Computed values

- NbC (100) (Fm-3m)/HfZrO4 (001) (P21) [ferroelectric hafnia (100)] interface: r²SCAN+rVV10 (remark: this method failed a lab check: work of separation) work of separation 1.86 J/m²
- MgO (100) (Fm-3m)/VN (100) (Fm-3m) interface: r²SCAN+rVV10 (remark: this method missed its lab check) static permittivity of the film along the normal 9.81
- CaSi contact to Si (111), with Ga segregated at the interface: r²SCAN with HSE06 band edges (remark: this method failed its lab check) electron barrier 0.53 eV, hole barrier 0.59 eV
- CoAl (110) in contact with rutile-structured TiO2 (101): r²SCAN+rVV10 (remark: this method failed its lab check) work of separation 1.68 J/m², work of adhesion (at most twice the metal's surface energy) 1.68 J/m², contact angle 112 degrees